{"formula": "an isolated pair of neutral Ar and Ta atoms", "case": "lowest electronic state found, spin-unrestricted", "xc": "scalar-relativistic r2SCAN", "expectation value of S² (3.5 Å apart)": 3.79}
{"formula": "pristine AlN(10-10)", "case": "surface Al atom (bonded to 4 N, and to In of the adsorbate; 1.0 Å below the adsorbate-free surface's top heavy atom) beside intact adsorbed InMe3, coverage 1.08 per nm²", "xc": "r2SCAN on r2SCAN+rVV10 geometries", "remark": "partly dissociated, with a bond stretched by over 18%; at best metastable, as a reacted form is lower", "Bader charge of Al (ground state) [e]": 2.39, "Bader charge of Al (with the core hole, counting its charge) [e]": 2.67}
{"formula": "bare bixbyite Y2O3(111) surface", "case": "reaction Y* + Ga(CH3)3(g) → [1 Ga in Y's place]* + Y(CH3)3(g) at a top Y atom (originally bonded to 5 O), 1.94 nm² cell", "xc": "ωB97M-V//r2SCAN+rVV10", "remark": "not checked against measurements", "reaction energy of the conversion [eV]": 5.80}
{"formula": "reaction of Rh(CH2CHCH2)3 with HI to form Rh(CH2CHCH2)2I and CH3CHCH2 in the gas phase", "xc": "r2SCAN-D4//ωB97X-D3(BJ)", "remark": "the same calculation in ωB97M-V missed its lab check on transition metals' reaction enthalpies", "reaction enthalpy at 298 K [kJ/mol]": -76.0}
{"formula": "coherent epitaxial Cu film on Os(0001)", "case": "1 monolayer", "xc": "r2SCAN+rVV10", "work function [eV]": 4.71, "shortest distance from the first layer to substrate Os [Å]": 2.61, "Bader charge per atom of the first layer [e]": 0.03, "magnitude of the top layer's Hirshfeld spin moment per atom [μB]": 0.00, "top layer's d-band centre relative to the Fermi level [eV]": -2.51}
{"formula": "O vacancy next to 2 substitutional N on 2 neighboring O sites, near the interface of amorphous Al2O3 on amorphous InGaZn4O7", "case": "0.1 Å into the amorphous Al2O3 from interface 1", "xc": "r2SCAN meta-GGA", "remark": "one site in one model; a metastable level in HSE06; the defect moves or rebonds away from this site; includes a wider rearrangement of the stack; the same calculation in HSE06 missed its lab check", "transition level above valence band of amorphous InGaZn4O7 (+3/+2) [eV]": 1.14, "transition level above valence band of amorphous InGaZn4O7 (+1/0) [eV]": 0.64}
{"formula": "gas-phase reaction Lu(NMe2)3 → LuH(NMe2)2 + MeN=CH2", "xc": "transition-state theory on ωB97M-V//PBE0-D3(BJ)", "remark": "not checked against measurements; the saddle lies below the separated products", "log10 of the high-pressure rate constant in s⁻¹ (200 °C)": -0.7, "log10 of the high-pressure rate constant in s⁻¹ (300 °C)": 2.7, "log10 of the high-pressure rate constant in s⁻¹ (400 °C)": 5.2}
{"formula": "Mo3Si", "sg": "Pm-3n", "case": "Mo on Si's site paired with interstitial Si, lowest such form found", "xc": "PBEsol + dilute-defect thermodynamics", "remark": "not checked against measurements", "effective (Arrhenius) formation energy at 300 °C (stoichiometric crystal) [eV]": 7.55, "effective (Arrhenius) formation energy at 300 °C (0.2 at.% excess Mo) [eV]": 7.10, "effective (Arrhenius) formation energy at 300 °C (0.2 at.% excess Si) [eV]": 8.01}
{"formula": "GaN(10-10), with one F on each top Ga and one H on each top N", "case": "surface Ga atom (bonded to F and 3 N; 1.6 Å below the surface's top heavy atom; one of 6 alike)", "xc": "r2SCAN+rVV10", "bond length Ga-F [Å]": 1.77, "bond length Ga-N [Å]": 1.94}
{"formula": "amorphous In-Ga-Zn-O (In:Ga:Zn = 2:1:1)", "case": "Ga atom (bonded to 4 O; 2.96 Å from the defect) at interstitial H (charge -1; as a hydroxyl; nearest metals Zn at 2.5 Å, Zn at 2.6 Å, Ga at 2.7 Å, In at 2.8 Å and Ga at 3.0 Å)", "xc": "r2SCAN meta-GGA", "remark": "not checked against measurements; a learned potential made the glass; the structure isn't a minimum in HSE06; metals trap two of the electrons, and in HSE06 such forms are almost never as stable as charge +1; includes a lasting rearrangement of the glass; without the cell's charged background, about 0.2 eV higher per unit of positive charge; with the core hole its sign may differ", "initial-state Ga 1s binding-energy shift (relative to its element's mean in the defect-free film) [eV]": 0.03, "initial-state Ga 1s binding-energy shift (relative to the same atom without the defect) [eV]": 0.10}
{"formula": "N atom transfer from adsorbed CH3N to the Si-terminated (112) surface of tetragonal WSi2, leaving CH3*", "xc": "r2SCAN+rVV10//rev-vdW-DF2", "remark": "the same calculation in rev-vdW-DF2 missed its lab check", "activation barrier from the adsorbed reactant [eV]": 2.11}
{"formula": "amorphous InGaZnO4 of low density (5.24 g/cm³)", "case": "O atom (neighbours Ga at 1.83 Å (which has 4 O), Zn at 1.90 Å (3 O), In at 2.07 Å (6 O); 2.95 Å from the defect) at an O vacancy holding one H (charge -1; as H on metal; the missing O was bonded to 2 Ga and 2 Zn; nearest metals Ga at 1.8 Å, Zn at 2.5 Å, Ga at 2.9 Å, In at 3.3 Å and Zn at 3.5 Å)", "xc": "r2SCAN ΔSCF", "remark": "not checked against measurements; a learned potential made the glass; it may ionize in a larger cell; metals trap two of the electrons, and in HSE06 such forms are almost never as stable as charge +1; includes a lasting rearrangement of the glass; without the cell's charged background, about 0.2 eV higher per unit of positive charge", "core-level O 1s binding-energy shift (relative to its element's mean in the defect-free film) [eV]": -0.52}
{"formula": "methyl-functionalized amorphous SiO2 (model of SiOCH) with 2.8 Si-CH3/nm² and 1.4 OH/nm²", "case": "reaction O-[C3H9Si]* + Ta(NMe2)5 → O-Ta(NMe2)4* + [C3H9Si]NMe2 (Ta(NMe2)5 = pentakis(dimethylamido)tantalum) at a full inhibitor layer of (dimethylamino)trimethylsilane (bound by SiMe3(NMe2) + H* → SiC3H9* + C2H7N; 0.7 per nm²), 1.45 nm² cell", "xc": "ωB97M-V//r2SCAN+rVV10", "remark": "not checked against measurements; one patch of a glass that a learned potential made; the slab may have a lower form", "reaction energy (from the separated reactants to the adsorbed products) [eV]": -0.83}
{"formula": "the second transition state in the aqueous cleavage of the Ga-P bond of GaCl2(H2O)-PH2 (a cluster model of GaP) by HF", "case": "3 further explicit waters, etchant at 1 mol/L, a path on which the metal first binds the new group; at this point: H transfer", "xc": "ωB97M-V/SMD//B3LYP-D4", "Ga-P Wiberg bond order (bond to the leaving group)": 0.80, "intrinsic atomic orbital charge on the central Ga [e]": 0.89, "intrinsic atomic orbital charge on the leaving P [e]": 0.09}
{"formula": "wurtzite-structure AlN containing 12.5 at.% beryllium and 12.5 at.% hafnium relative to total cations", "case": "stress-free, one quasi-random Al36Be6Hf6N48 cell", "xc": "r2SCAN+rVV10", "mean Born effective charge of N (perpendicular to c) [e]": -2.61, "mean Born effective charge of N (along c) [e]": -2.84}
{"formula": "the reaction Ni(CH3C(CH2)CH3)Cl* → NiCl* + CH3C(CH2)CH3* on Al/Ni-terminated NiAl(110)", "xc": "r2SCAN+rVV10//rev-vdW-DF2", "remark": "this method puts whole depositions too far uphill", "reaction energy (each species adsorbed separately) [eV]": 0.87}
{"formula": "Mo(110) surface carrying 4.8 adsorbed bromine atoms per nm², with no termination before adsorption", "case": "0.84 nm² cell", "xc": "r2SCAN+rVV10", "remark": "this method missed its lab check on level shifts", "work function [eV]": 4.42, "change in work function from the unmodified surface [eV]": -0.24}
{"formula": "V_O defect in the interface region of a-Al2O3 on a-In3GaZn2O8", "case": "2.8 Å into the amorphous In3GaZn2O8 from interface 2, at a site bonded to 1 Ga + 1 In + 1 Zn", "xc": "r2SCAN meta-GGA", "remark": "one site in one model; shallow levels aren't counted; includes a wider rearrangement of the stack; a lower structure may be missing", "stable charge across the gap of amorphous In3GaZn2O8 [e]": 2}
{"formula": "bare Ru(0001)", "case": "TiCl4 adsorbed on a full inhibitor layer of acetylacetone (enol) (bound by Hacac → C5H7O2* + ½ H2; 2.5 per nm²), less one molecule per cell,, 1.57 nm² cell", "xc": "transition-state theory on r2SCAN+rVV10", "remark": "not checked against measurements; with estimated vibrations", "Arrhenius activation energy of molecular desorption (250 °C) [eV]": 1.38, "log10 of the prefactor of molecular desorption in s⁻¹ (250 °C)": 17.5, "log10 of the rate constant of molecular desorption in s⁻¹ (150 °C)": 1.1, "log10 of the rate constant of molecular desorption in s⁻¹ (250 °C)": 4.3, "log10 of the rate constant of molecular desorption in s⁻¹ (350 °C)": 6.4}
{"formula": "Pt(111) with 5.6 Cl per nm² on its terrace", "case": "etch step *PtCl3 + *Cl → PtCl4(g) (the Pt is an adatom, and takes Cl from the terrace), 1.07 nm² cell", "xc": "transition-state theory on rev-vdW-DF2//r2SCAN+rVV10", "remark": "not checked against measurements; a higher saddle may lie on the way; its electronic state is in doubt; the products lie above the transition state", "log10 of the rate constant of crossing the barrier in s⁻¹ (25 °C)": 4.1, "log10 of the rate constant of crossing the barrier in s⁻¹ (250 °C)": 7.7, "log10 of the rate constant of crossing the barrier in s⁻¹ (600 °C)": 9.7}
{"formula": "H/Si(111) at a coverage of one H on every top-layer Si atom", "case": "etch step (*Si)GeCl3 + H2O(g) → *SiH + GeCl3(OH)(g) (H2O breaking the last Ge-Si back bond), 1.15 nm² cell", "xc": "transition-state theory on RPBE//r2SCAN+rVV10", "remark": "r2SCAN+rVV10 missed its lab check on barriers", "log10 of the rate of crossing the barrier in s⁻¹ (from the gas at 1 Torr, per free site, 25 °C)": -34.5, "log10 of the rate of crossing the barrier in s⁻¹ (from the gas at 1 Torr, per free site, 250 °C)": -18.5, "log10 of the rate of crossing the barrier in s⁻¹ (from the gas at 1 Torr, per free site, 600 °C)": -9.8}
{"formula": "the reaction SiH2I* → SiH2* + I* on Cu(111)", "xc": "harmonic transition-state theory on r2SCAN+rVV10//rev-vdW-DF2", "remark": "the same calculation in rev-vdW-DF2 missed its lab check on barriers", "log10 of the forward rate constant in s⁻¹ (200 °C)": 13.0, "log10 of the forward rate constant in s⁻¹ (300 °C)": 12.9, "log10 of the forward rate constant in s⁻¹ (400 °C)": 12.8, "log10 of the backward rate constant in s⁻¹ (300 °C, per site at unit coverages)": 10.2}
{"formula": "WS2/Al2Se3 heterobilayer with polar α-In2Se3-type Al2Se3", "case": "2×2 on √3×√3 cells, rotated by 30°, the polar layer strained to fit, the polar layer's dipole away from WS2, which lies on its sixfold side", "xc": "rev-vdW-DF2 with spin-orbit coupling", "remark": "not checked against measurements", "valence band offset (WS2's edge minus the polar layer's) [eV]": 0.596, "valence band edge of WS2 relative to the vacuum below the polar layer [eV]": -3.882}
{"formula": "amorphous Al2O3 with 7.2 OH/nm²", "case": "reaction [C4H4N]* + MoO2Cl2 → Cl* + [C4H4N]MoO2Cl at a full inhibitor layer of pyrrole (bound by pyrrole + OH* → C4H4N* + H2O; 2.7 per nm²), less one molecule per cell,, 1.11 nm² cell", "xc": "rev-vdW-DF2//r2SCAN+rVV10", "remark": "not checked against measurements; one patch of a glass that a learned potential made; the slab has a lower form", "reaction energy (from the separated reactants to the adsorbed products) [eV]": 0.11, "reaction energy (from the separated reactants to the separated products) [eV]": 0.30}